Relaxed structures from a DFT study of Si2Cl6 adsorbed on Si-terminated NiSi2(111) precovered with 5.2 CH2CHCH2 per nm²

They can include metastable forms and reference structures, such as a clean host or a free molecule. Learned potentials proposed many of the starting structures, and made any amorphous part.

A slab (C18Cl6H30Ni36Si74), relaxed in rev-vdW-DF2 with the first 54 atoms held:
164
Lattice="11.5344 0 0 -5.7672 9.9891 0 0 0 35" pbc="T T F"
Si 0 2.22 6
Si 3.845 2.22 6
Si 7.69 2.22 6
Si -1.922 5.55 6
Si 1.922 5.55 6
Si 5.767 5.55 6
Si -3.845 8.879 6
Si 0 8.879 6
Si 3.845 8.879 6
Ni 1.922 1.11 6.785
Ni 5.767 1.11 6.785
Ni 9.612 1.11 6.785
Ni 0 4.44 6.785
Ni 3.845 4.44 6.785
Ni 7.69 4.44 6.785
Ni -1.922 7.769 6.785
Ni 1.922 7.769 6.785
Ni 5.767 7.769 6.785
Si 0 0 7.57
Si 3.845 0 7.57
Si 7.69 0 7.57
Si -1.922 3.33 7.57
Si 1.922 3.33 7.57
Si 5.767 3.33 7.57
Si -3.845 6.659 7.57
Si 0 6.659 7.57
Si 3.845 6.659 7.57
Si 1.922 1.11 9.139
Si 5.767 1.11 9.139
Si 9.612 1.11 9.139
Si 0 4.44 9.139
Si 3.845 4.44 9.139
Si 7.69 4.44 9.139
Si -1.922 7.769 9.139
Si 1.922 7.769 9.139
Si 5.767 7.769 9.139
Ni 0 0 9.924
Ni 3.845 0 9.924
Ni 7.69 0 9.924
Ni -1.922 3.33 9.924
Ni 1.922 3.33 9.924
Ni 5.767 3.33 9.924
Ni -3.845 6.659 9.924
Ni 0 6.659 9.924
Ni 3.845 6.659 9.924
Si 0 2.22 10.709
Si 3.845 2.22 10.709
Si 7.69 2.22 10.709
Si -1.922 5.55 10.709
Si 1.922 5.55 10.709
Si 5.767 5.55 10.709
Si -3.845 8.879 10.709
Si 0 8.879 10.709
Si 3.845 8.879 10.709
Si -1.87 3.317 12.291
Si 1.924 3.308 12.299
Si 5.777 3.325 12.285
Si -3.82 6.647 12.299
Si 0.026 6.648 12.291
Si 3.844 6.64 12.298
Si -1.92 9.967 12.287
Si 1.947 9.976 12.285
Si 5.781 9.959 12.296
Ni 3.858 2.199 13.019
Ni 7.73 2.227 13.002
Ni -1.874 5.538 13.047
Ni 5.774 5.543 13.042
Ni -3.831 8.852 13.05
Ni 0.013 8.877 13.003
Ni 3.852 8.86 13.022
Ni 0.016 2.175 13.069
Ni 1.916 5.519 13.07
Si 7.724 4.455 13.732
Si 1.952 1.083 13.822
Si 5.799 1.099 13.765
Si 3.848 4.425 13.804
Si -1.883 7.762 13.837
Si 1.93 7.76 13.818
Si 5.761 7.774 13.818
Si 9.617 1.064 13.858
Si 0.003 4.397 13.9
Si 3.93 2.165 15.445
Si 7.723 2.274 15.359
Si 0.081 8.902 15.428
Si 0.004 2.065 15.507
Si 1.905 5.439 15.539
Si -1.8 5.553 15.547
Si 5.784 5.584 15.495
Si -3.811 8.828 15.514
Si 3.756 8.824 15.556
Ni 5.877 1.134 16.009
Ni 3.915 4.389 16.044
Ni 7.725 4.505 15.953
Ni 9.521 1.038 16.133
Ni 2.014 1.056 16.078
Ni 1.876 7.622 16.054
Ni -1.86 7.758 16.085
Ni 5.75 7.792 16.054
Ni 0.008 4.234 16.202
Si 5.849 3.337 16.838
Si 9.519 3.28 16.846
Si 2.062 3.251 16.871
Si 3.844 6.607 16.929
Si -3.794 6.678 16.91
Si -1.781 9.97 16.905
Si 5.755 9.962 16.954
Si -0.012 7.384 17.488
Si 7.597 0.821 17.602
C 0.285 4.442 18.269
C 1.61 3.794 18.634
H 0.188 1.537 18.745
C 6.375 3.223 18.675
C 8.958 3.174 18.673
H -0.493 3.82 18.703
C 0.052 5.874 18.684
C -1.219 9.803 18.734
C 0.221 0.437 18.831
C 7.653 2.385 18.797
C 7.38 6.945 18.803
H -4.477 8.001 18.785
C -0.033 8.816 18.824
C 3.702 6.67 18.857
H 2.127 8.658 18.858
C 1.367 9.45 18.898
H 6.483 6.353 19.037
H 2.608 6.691 18.998
H 1.248 0.176 19.141
H 4.8 0.809 19.139
H 6.501 4.227 19.108
H 8.883 4.178 19.121
H 2.339 4.49 19.055
H 9.737 2.627 19.232
H 5.546 2.739 19.223
H 4.277 4.572 19.249
H -0.944 5.934 19.155
H 4.075 7.649 19.197
H 1.493 2.954 19.331
H -2.079 9.432 19.317
H 0.77 6.174 19.474
H 9.709 0.236 19.608
C 4.265 5.568 19.699
H 7.651 1.939 19.808
H -2.259 7.451 19.785
H -0.163 8.25 19.769
C 4.987 9.986 19.835
C -3.118 6.776 19.851
H 1.498 9.954 19.876
C -3.17 5.915 20.877
H 7.525 5.229 21.01
C 4.705 5.705 20.955
C 5.273 9.361 20.984
Cl 3.106 2.12 21.259
H -5.235 9.098 21.257
H 5.064 4.843 21.521
H 4.733 6.675 21.455
H -2.368 5.866 21.616
H 4.485 9.092 21.691
Cl 6.228 1.595 22.331
Cl -1.793 9.103 22.463
Si 4.252 1.135 22.641
Si 3.584 1.875 24.753
Cl 3.854 3.904 24.841
Cl 1.602 1.431 25.013
Cl 4.695 0.967 26.212

A slab (C18Cl6H30Ni36Si74), relaxed in rev-vdW-DF2 with the first 54 atoms held:
164
Lattice="11.5344 0 0 -5.7672 9.9891 0 0 0 35" pbc="T T F"
Si 0 2.22 6
Si 3.845 2.22 6
Si 7.69 2.22 6
Si -1.922 5.55 6
Si 1.922 5.55 6
Si 5.767 5.55 6
Si -3.845 8.879 6
Si 0 8.879 6
Si 3.845 8.879 6
Ni 1.922 1.11 6.785
Ni 5.767 1.11 6.785
Ni 9.612 1.11 6.785
Ni 0 4.44 6.785
Ni 3.845 4.44 6.785
Ni 7.69 4.44 6.785
Ni -1.922 7.769 6.785
Ni 1.922 7.769 6.785
Ni 5.767 7.769 6.785
Si 0 0 7.57
Si 3.845 0 7.57
Si 7.69 0 7.57
Si -1.922 3.33 7.57
Si 1.922 3.33 7.57
Si 5.767 3.33 7.57
Si -3.845 6.659 7.57
Si 0 6.659 7.57
Si 3.845 6.659 7.57
Si 1.922 1.11 9.139
Si 5.767 1.11 9.139
Si 9.612 1.11 9.139
Si 0 4.44 9.139
Si 3.845 4.44 9.139
Si 7.69 4.44 9.139
Si -1.922 7.769 9.139
Si 1.922 7.769 9.139
Si 5.767 7.769 9.139
Ni 0 0 9.924
Ni 3.845 0 9.924
Ni 7.69 0 9.924
Ni -1.922 3.33 9.924
Ni 1.922 3.33 9.924
Ni 5.767 3.33 9.924
Ni -3.845 6.659 9.924
Ni 0 6.659 9.924
Ni 3.845 6.659 9.924
Si 0 2.22 10.709
Si 3.845 2.22 10.709
Si 7.69 2.22 10.709
Si -1.922 5.55 10.709
Si 1.922 5.55 10.709
Si 5.767 5.55 10.709
Si -3.845 8.879 10.709
Si 0 8.879 10.709
Si 3.845 8.879 10.709
Si 7.721 0.003 12.296
Si -1.899 3.336 12.293
Si 1.959 3.308 12.274
Si 5.798 3.332 12.299
Si -3.838 6.658 12.323
Si 0.01 6.664 12.281
Si 3.895 6.655 12.286
Si -5.707 9.965 12.303
Si -1.908 9.961 12.303
Ni 0.04 2.203 13.01
Ni 3.874 2.192 13.012
Ni 1.952 5.542 12.98
Ni -1.903 5.562 13.023
Ni 0.024 8.877 13.026
Ni 3.903 8.864 13.034
Ni 7.719 2.233 13.052
Ni 5.776 5.548 13.104
Ni -3.814 8.859 13.116
Si 9.65 1.095 13.745
Si 0.027 4.444 13.745
Si 1.956 7.751 13.714
Si 5.788 1.105 13.81
Si 3.849 4.401 13.771
Si 7.728 4.459 13.848
Si 1.971 1.107 13.863
Si -1.881 7.758 13.881
Si 5.801 7.769 13.958
Si 0.07 2.224 15.395
Si 2.032 5.535 15.358
Si 3.939 2.228 15.506
Si 7.74 2.22 15.503
Si -1.838 5.552 15.506
Si 0.07 8.85 15.489
Si 3.949 8.913 15.507
Si 5.908 5.648 15.64
Si -3.742 8.931 15.629
Ni 2.022 7.811 15.916
Ni 9.684 1.145 15.974
Ni 0.106 4.442 15.974
Ni 4.048 4.46 15.989
Ni 5.846 1.06 16.051
Ni 2.001 1.221 16.129
Ni 7.79 4.447 16.107
Ni -1.805 7.74 16.15
Ni 5.838 7.854 16.261
Si -1.805 3.332 16.853
Si 5.89 3.296 16.931
Si 0.234 6.595 16.913
Si 2.012 9.965 16.851
Si 3.941 0.017 16.983
Si 0.058 0.16 17.006
Si 3.637 6.54 17.006
Si -3.726 6.682 17.062
Si 1.346 3.16 17.493
H 3.58 3.888 18.336
C 2.543 5.782 18.55
C 2.562 4.232 18.564
C 1.119 6.386 18.632
C -1.306 3.153 18.688
C 7.958 0.028 18.77
C -0.004 0.911 18.793
C 0.06 2.447 18.805
C 5.747 2.906 18.829
H 3.959 8.664 18.805
H 4.794 2.352 18.879
H -3.164 9.377 18.875
C -2.211 9.938 18.881
H 8.321 1.056 18.953
H 6.536 2.167 19.031
C -3.669 6.551 18.997
H -1.236 4.185 19.075
H 1.166 7.381 19.099
H 3.323 0.966 19.239
H 7.789 5.465 19.178
H 1.191 9.956 19.228
H 0.873 0.497 19.317
H 10.65 0.546 19.342
H 9.446 2.651 19.285
H 0.492 5.747 19.286
H -2.669 6.87 19.331
H 5.764 7.074 19.392
C 3.129 9.041 19.415
H 3.083 6.119 19.454
H -0.98 8.224 19.492
H 2.362 3.892 19.602
H 5.097 4.824 19.733
C 6.789 7.264 19.74
H 0.497 2.738 19.782
C -1.248 9.249 19.777
C 5.777 3.974 19.865
C 3.033 8.617 20.681
C -4.559 8.099 20.77
C 6.562 3.942 20.948
C -0.715 9.768 20.891
H 7.254 3.113 21.123
H 3.762 7.92 21.102
H 4.833 0.8 21.215
H -3.559 8.325 21.152
H 6.133 8.589 21.264
H 2.232 8.954 21.343
H -0.039 9.184 21.517
H 6.552 4.748 21.684
Cl -1.473 5.179 21.776
Cl 2.159 1.874 21.981
Cl 9.92 1.843 22.165
Cl 2.268 5.213 22.233
Si -0.884 3.596 22.938
Si 1.478 3.498 23.033
Cl -1.641 3.86 24.823
Cl 2.087 3.319 24.979

A slab (C18Cl6H30Ni36Si74), relaxed in rev-vdW-DF2 with the first 54 atoms held:
164
Lattice="11.5344 0 0 -5.7672 9.9891 0 0 0 35" pbc="T T F"
Si 0 2.22 6
Si 3.845 2.22 6
Si 7.69 2.22 6
Si -1.922 5.55 6
Si 1.922 5.55 6
Si 5.767 5.55 6
Si -3.845 8.879 6
Si 0 8.879 6
Si 3.845 8.879 6
Ni 1.922 1.11 6.785
Ni 5.767 1.11 6.785
Ni 9.612 1.11 6.785
Ni 0 4.44 6.785
Ni 3.845 4.44 6.785
Ni 7.69 4.44 6.785
Ni -1.922 7.769 6.785
Ni 1.922 7.769 6.785
Ni 5.767 7.769 6.785
Si 0 0 7.57
Si 3.845 0 7.57
Si 7.69 0 7.57
Si -1.922 3.33 7.57
Si 1.922 3.33 7.57
Si 5.767 3.33 7.57
Si -3.845 6.659 7.57
Si 0 6.659 7.57
Si 3.845 6.659 7.57
Si 1.922 1.11 9.139
Si 5.767 1.11 9.139
Si 9.612 1.11 9.139
Si 0 4.44 9.139
Si 3.845 4.44 9.139
Si 7.69 4.44 9.139
Si -1.922 7.769 9.139
Si 1.922 7.769 9.139
Si 5.767 7.769 9.139
Ni 0 0 9.924
Ni 3.845 0 9.924
Ni 7.69 0 9.924
Ni -1.922 3.33 9.924
Ni 1.922 3.33 9.924
Ni 5.767 3.33 9.924
Ni -3.845 6.659 9.924
Ni 0 6.659 9.924
Ni 3.845 6.659 9.924
Si 0 2.22 10.709
Si 3.845 2.22 10.709
Si 7.69 2.22 10.709
Si -1.922 5.55 10.709
Si 1.922 5.55 10.709
Si 5.767 5.55 10.709
Si -3.845 8.879 10.709
Si 0 8.879 10.709
Si 3.845 8.879 10.709
Si -1.87 3.319 12.291
Si 1.923 3.304 12.298
Si 5.78 3.329 12.286
Si -3.823 6.649 12.298
Si 3.84 6.642 12.299
Si 0.026 6.65 12.289
Si -1.914 9.969 12.286
Si 1.955 9.981 12.286
Si 5.782 9.959 12.296
Ni 3.861 2.2 13.019
Ni 7.733 2.234 13.006
Ni -1.877 5.541 13.046
Ni 5.772 5.549 13.041
Ni -3.826 8.855 13.044
Ni 0.023 8.88 13.001
Ni 3.856 8.86 13.029
Ni 0.015 2.173 13.071
Ni 1.909 5.514 13.065
Si 7.724 4.463 13.745
Si 1.954 1.082 13.818
Si 5.804 1.101 13.763
Si 3.848 4.428 13.79
Si -1.876 7.766 13.821
Si 1.936 7.758 13.823
Si 5.77 7.78 13.827
Si 9.617 1.066 13.87
Si -0.008 4.394 13.899
Si 3.937 2.168 15.442
Si 7.729 2.286 15.365
Si 0.11 8.909 15.426
Si 0.006 2.06 15.511
Si 1.877 5.432 15.52
Si 5.772 5.595 15.491
Si -3.777 8.827 15.516
Si -1.813 5.56 15.553
Si 3.785 8.823 15.564
Ni 5.887 1.139 16.005
Ni 3.899 4.398 16.029
Ni 7.712 4.518 15.97
Ni 2.025 1.052 16.072
Ni 1.895 7.612 16.063
Ni -1.827 7.767 16.059
Ni 5.795 7.801 16.065
Ni 9.523 1.045 16.151
Ni -0.014 4.23 16.205
Si 2.048 3.242 16.84
Si 5.831 3.348 16.824
Si 9.504 3.285 16.871
Si 3.824 6.598 16.911
Si -1.76 9.972 16.9
Si -3.779 6.679 16.954
Si 5.773 9.97 16.976
Si 0.018 7.386 17.484
Si 7.593 0.841 17.616
C 0.292 4.449 18.269
C 1.649 3.842 18.592
H 0.192 1.584 18.745
C 6.317 3.25 18.666
C 8.917 3.198 18.694
H -0.461 3.808 18.727
C 0.055 5.881 18.686
H 5.333 6.883 18.71
C -1.194 9.806 18.73
C 0.267 0.486 18.844
C 7.602 2.414 18.811
C 4.235 6.878 18.785
H 2.142 8.628 18.785
C -0.011 8.816 18.823
H 2.386 4.589 18.899
C -3.555 7.12 18.875
H -4.026 8.12 18.873
C 1.399 9.434 18.885
H -2.472 7.28 18.971
H 3.953 7.922 18.985
H 1.313 0.266 19.119
H 4.827 0.814 19.126
H 8.836 4.206 19.131
H 6.434 4.259 19.094
H 5.481 2.765 19.201
H -0.933 5.948 19.178
H 9.687 2.655 19.269
H -2.047 9.436 19.322
H 1.605 3.053 19.355
H 0.801 6.19 19.443
H 9.797 0.234 19.718
H 7.588 1.972 19.825
H -0.146 8.251 19.767
C 10.859 0.016 19.892
H 4.218 4.974 19.887
C 3.823 5.997 19.906
H 1.569 9.901 19.875
C 7.488 6.349 20.05
H 6.408 6.236 20.169
C 3.07 6.375 20.948
C -3.266 5.843 21.016
H -2.177 5.936 20.992
H 2.666 7.388 21.023
C 5.449 9.368 21.014
H -5.039 9.129 21.227
Cl 3.253 2.234 21.265
H 2.827 5.681 21.755
H 4.71 9.049 21.75
H 7.838 5.313 21.867
Cl -2.111 9.045 22.273
Cl 6.236 1.196 22.374
Si 4.207 1.001 22.599
Si 3.555 1.681 24.738
Cl 1.525 1.472 24.895
Cl 4.064 3.65 24.979
Cl 4.482 0.546 26.166

A slab (C18Cl6H30Ni36Si74), relaxed in rev-vdW-DF2 with the first 54 atoms held:
164
Lattice="11.5344 0 0 -5.7672 9.9891 0 0 0 35" pbc="T T F"
Si 0 2.22 6
Si 3.845 2.22 6
Si 7.69 2.22 6
Si -1.922 5.55 6
Si 1.922 5.55 6
Si 5.767 5.55 6
Si -3.845 8.879 6
Si 0 8.879 6
Si 3.845 8.879 6
Ni 1.922 1.11 6.785
Ni 5.767 1.11 6.785
Ni 9.612 1.11 6.785
Ni 0 4.44 6.785
Ni 3.845 4.44 6.785
Ni 7.69 4.44 6.785
Ni -1.922 7.769 6.785
Ni 1.922 7.769 6.785
Ni 5.767 7.769 6.785
Si 0 0 7.57
Si 3.845 0 7.57
Si 7.69 0 7.57
Si -1.922 3.33 7.57
Si 1.922 3.33 7.57
Si 5.767 3.33 7.57
Si -3.845 6.659 7.57
Si 0 6.659 7.57
Si 3.845 6.659 7.57
Si 1.922 1.11 9.139
Si 5.767 1.11 9.139
Si 9.612 1.11 9.139
Si 0 4.44 9.139
Si 3.845 4.44 9.139
Si 7.69 4.44 9.139
Si -1.922 7.769 9.139
Si 1.922 7.769 9.139
Si 5.767 7.769 9.139
Ni 0 0 9.924
Ni 3.845 0 9.924
Ni 7.69 0 9.924
Ni -1.922 3.33 9.924
Ni 1.922 3.33 9.924
Ni 5.767 3.33 9.924
Ni -3.845 6.659 9.924
Ni 0 6.659 9.924
Ni 3.845 6.659 9.924
Si 0 2.22 10.709
Si 3.845 2.22 10.709
Si 7.69 2.22 10.709
Si -1.922 5.55 10.709
Si 1.922 5.55 10.709
Si 5.767 5.55 10.709
Si -3.845 8.879 10.709
Si 0 8.879 10.709
Si 3.845 8.879 10.709
Si 7.721 0.004 12.296
Si -1.9 3.337 12.294
Si 1.957 3.308 12.274
Si 5.796 3.332 12.299
Si -3.839 6.657 12.323
Si 0.009 6.664 12.281
Si 3.894 6.655 12.286
Si -5.708 9.966 12.303
Si -1.909 9.962 12.302
Ni 0.038 2.203 13.01
Ni 3.872 2.192 13.012
Ni 1.95 5.541 12.98
Ni -1.903 5.563 13.025
Ni 0.024 8.877 13.024
Ni 3.902 8.865 13.034
Ni 7.718 2.234 13.052
Ni 5.775 5.548 13.102
Ni -3.816 8.859 13.115
Si 9.648 1.095 13.745
Si 0.026 4.444 13.748
Si 1.955 7.751 13.713
Si 5.786 1.106 13.809
Si 3.848 4.401 13.771
Si 7.727 4.46 13.85
Si 1.969 1.108 13.862
Si -1.881 7.76 13.88
Si 5.799 7.768 13.956
Si 0.064 2.225 15.395
Si 2.029 5.532 15.359
Si 3.935 2.229 15.507
Si 7.736 2.223 15.504
Si -1.839 5.555 15.51
Si 0.071 8.853 15.485
Si 3.947 8.913 15.506
Si 5.904 5.648 15.639
Si -3.743 8.933 15.628
Ni 2.021 7.81 15.915
Ni 5.842 1.062 16.049
Ni 9.678 1.146 15.974
Ni 0.102 4.44 15.978
Ni 4.044 4.46 15.99
Ni 1.996 1.223 16.128
Ni 7.787 4.451 16.109
Ni -1.804 7.745 16.149
Ni 5.838 7.855 16.258
Si 2.008 9.964 16.846
Si -1.809 3.333 16.86
Si 5.885 3.298 16.931
Si 0.23 6.598 16.909
Si 3.939 0.02 16.986
Si 0.054 0.159 17.001
Si 3.629 6.535 17.011
Si -3.726 6.687 17.058
Si 1.342 3.159 17.499
H 3.569 3.884 18.376
C 2.548 4.231 18.584
C 2.532 5.781 18.555
C 1.107 6.384 18.629
C -1.31 3.147 18.696
C 7.944 0.02 18.764
C -0.013 0.903 18.788
C 0.056 2.439 18.807
C 5.757 2.902 18.828
H 3.958 8.672 18.808
H 4.798 2.361 18.891
H -3.168 9.379 18.878
C -2.231 9.968 18.883
H 8.306 1.048 18.952
H 6.54 2.153 19.015
C -3.65 6.576 18.992
H -1.238 4.177 19.087
H 1.15 7.377 19.101
H 3.266 0.997 19.212
H 7.853 5.49 19.182
H 1.175 9.947 19.218
H 0.858 0.484 19.317
H 10.636 0.54 19.331
H 9.443 2.642 19.293
H 0.475 5.743 19.273
H -2.661 6.94 19.315
H 5.768 7.033 19.388
C 3.113 9.033 19.41
H 3.07 6.127 19.457
H 2.327 3.903 19.622
H -0.952 8.314 19.568
C 6.785 7.254 19.735
H 0.496 2.726 19.783
H 5.122 4.806 19.768
C -1.263 9.337 19.815
C 5.821 3.966 19.865
C 2.999 8.592 20.667
C -4.588 8.096 20.764
C 6.659 3.945 20.908
C -0.775 9.909 20.924
H 7.372 3.127 21.049
H 3.728 7.899 21.095
H -3.596 8.355 21.146
H 4.727 0.941 21.211
H 6.09 8.561 21.257
H 2.18 8.909 21.318
H 6.673 4.751 21.645
H -0.09 9.373 21.584
Cl -1.387 5.403 21.702
Cl 1.846 1.683 22.106
Cl 10.038 1.606 22.202
Cl 1.916 5.464 22.223
Si 0.123 4.772 22.938
Si 0.182 2.408 23.061
Cl -0.197 5.55 24.804
Cl 0.264 1.838 25.026

A slab (C18Cl6H30Ni36Si74), relaxed in rev-vdW-DF2 with the first 54 atoms held:
164
Lattice="11.5344 0 0 -5.7672 9.9891 0 0 0 35" pbc="T T F"
Si 0 2.22 6
Si 3.845 2.22 6
Si 7.69 2.22 6
Si -1.922 5.55 6
Si 1.922 5.55 6
Si 5.767 5.55 6
Si -3.845 8.879 6
Si 0 8.879 6
Si 3.845 8.879 6
Ni 1.922 1.11 6.785
Ni 5.767 1.11 6.785
Ni 9.612 1.11 6.785
Ni 0 4.44 6.785
Ni 3.845 4.44 6.785
Ni 7.69 4.44 6.785
Ni -1.922 7.769 6.785
Ni 1.922 7.769 6.785
Ni 5.767 7.769 6.785
Si 0 0 7.57
Si 3.845 0 7.57
Si 7.69 0 7.57
Si -1.922 3.33 7.57
Si 1.922 3.33 7.57
Si 5.767 3.33 7.57
Si -3.845 6.659 7.57
Si 0 6.659 7.57
Si 3.845 6.659 7.57
Si 1.922 1.11 9.139
Si 5.767 1.11 9.139
Si 9.612 1.11 9.139
Si 0 4.44 9.139
Si 3.845 4.44 9.139
Si 7.69 4.44 9.139
Si -1.922 7.769 9.139
Si 1.922 7.769 9.139
Si 5.767 7.769 9.139
Ni 0 0 9.924
Ni 3.845 0 9.924
Ni 7.69 0 9.924
Ni -1.922 3.33 9.924
Ni 1.922 3.33 9.924
Ni 5.767 3.33 9.924
Ni -3.845 6.659 9.924
Ni 0 6.659 9.924
Ni 3.845 6.659 9.924
Si 0 2.22 10.709
Si 3.845 2.22 10.709
Si 7.69 2.22 10.709
Si -1.922 5.55 10.709
Si 1.922 5.55 10.709
Si 5.767 5.55 10.709
Si -3.845 8.879 10.709
Si 0 8.879 10.709
Si 3.845 8.879 10.709
Si -1.868 3.316 12.292
Si 1.925 3.302 12.298
Si 5.781 3.326 12.286
Si -3.822 6.647 12.299
Si 0.027 6.648 12.29
Si 3.841 6.639 12.299
Si -1.913 9.966 12.286
Si 1.956 9.979 12.286
Si 5.784 9.957 12.296
Ni 3.862 2.198 13.019
Ni 7.735 2.231 13.006
Ni -1.876 5.538 13.047
Ni 5.773 5.546 13.041
Ni -3.824 8.852 13.045
Ni 0.024 8.877 13
Ni 3.858 8.857 13.029
Ni 0.016 2.171 13.071
Ni 1.91 5.512 13.065
Si 7.725 4.46 13.745
Si 1.956 1.079 13.818
Si 5.806 1.098 13.762
Si 3.85 4.425 13.79
Si -1.875 7.763 13.822
Si 1.938 7.755 13.822
Si 5.771 7.777 13.828
Si 9.62 1.063 13.87
Si -0.006 4.391 13.9
Si 3.941 2.162 15.442
Si 7.733 2.28 15.364
Si 0.112 8.903 15.425
Si 0.01 2.054 15.511
Si 1.881 5.426 15.521
Si 5.776 5.589 15.491
Si -3.774 8.82 15.517
Si -1.809 5.554 15.555
Si 3.789 8.817 15.563
Ni 5.891 1.133 16.005
Ni 3.903 4.391 16.029
Ni 7.715 4.511 15.97
Ni 2.028 1.045 16.072
Ni 1.899 7.606 16.062
Ni -1.824 7.76 16.06
Ni 5.799 7.794 16.066
Ni 9.527 1.038 16.15
Ni -0.008 4.224 16.207
Si 2.052 3.235 16.842
Si 5.834 3.341 16.825
Si 9.509 3.279 16.87
Si 3.827 6.591 16.911
Si -1.756 9.966 16.9
Si -3.776 6.673 16.955
Si 5.777 9.963 16.977
Si 0.021 7.378 17.483
Si 7.598 0.834 17.614
C 0.303 4.441 18.273
C 1.658 3.829 18.596
H 0.193 1.575 18.747
C 6.322 3.242 18.667
C 8.921 3.191 18.693
H -0.453 3.804 18.729
C 0.072 5.875 18.688
H 5.336 6.879 18.707
C -1.19 9.798 18.73
C 0.273 0.478 18.845
C 7.607 2.406 18.81
C 4.238 6.869 18.785
H 2.146 8.619 18.776
C -0.006 8.81 18.821
H 2.397 4.574 18.904
C -3.545 7.106 18.878
H -4 8.114 18.878
C 1.405 9.426 18.88
H -2.459 7.248 18.973
H 3.951 7.911 18.988
H 1.32 0.261 19.117
H 4.829 0.806 19.128
H 8.841 4.199 19.129
H 6.439 4.251 19.096
H 5.486 2.756 19.203
H -0.908 5.944 19.194
H 9.692 2.647 19.268
H -2.042 9.425 19.32
H 1.614 3.039 19.358
H 0.828 6.187 19.434
H 9.806 0.216 19.723
H 7.593 1.964 19.823
H -0.14 8.245 19.766
C 10.869 0.003 19.894
H 4.231 4.96 19.88
C 3.834 5.983 19.904
H 1.579 9.89 19.871
C 7.485 6.339 20.05
H 6.403 6.252 20.173
C -3.278 5.809 21.01
H -2.186 5.876 20.982
C 3.086 6.356 20.952
H 2.68 7.369 21.032
C 5.465 9.356 21.015
H -5.022 9.122 21.226
Cl 3.231 2.167 21.341
H 2.848 5.659 21.758
H 4.729 9.033 21.753
H 7.817 5.285 21.86
Cl -2.072 8.954 22.245
Cl 6.255 1.133 22.337
Si 4.234 0.907 22.612
Si 3.662 1.489 24.801
Cl 1.647 1.23 25.048
Cl 4.149 3.455 25.111
Cl 4.681 0.309 26.128
